According to PBEsol, K4AgAuBr10 (P4mm) has an energy of mixing from K2AgBr5 and K2AuBr5 in the I4mm structure of -0.636 meV/atom.